Compound, Functional, Remark, Schottky barrier height for holes [eV]
PbPd on top of ZrO2, r2SCAN with HSE06 band edges, a learned potential made the glass; doubtful, 3.71
YB2(11-20)/PdSe2(001) interface, r2SCAN+rVV10 with HSE06 band edges, this method failed a lab check: a barrier's change between two metals on one substrate, 0.283
Re3Sr on top of Al2O3, r2SCAN with HSE06 band edges, a learned potential made the glass; doubtful, 5.13
CdNb on top of Al2O3, r2SCAN with HSE06 band edges, a learned potential made the glass; doubtful, 4.52
Tl3Zr on top of ZrO2, r2SCAN with HSE06 band edges, a learned potential made the glass; doubtful, 4.07
YPt2(111)/cubic ZrO2(111) interface, r2SCAN+rVV10 with HSE06 band edges, this method failed a lab check: a barrier's change between two metals on one substrate, 3.97
GaZr on amorphous ZrO2, r2SCAN with HSE06 band edges, a learned potential made the glass; doubtful, 4.06
Ti3Hf on top of ZrO2, r2SCAN with HSE06 band edges, a learned potential made the glass; doubtful, 4.18